According to r2SCAN+rVV10, monoclinic CH3NH3AsO2·H2O [#4] (remark: without LO-TO splitting) has an ω_max(Γ) of 3373 cm⁻¹.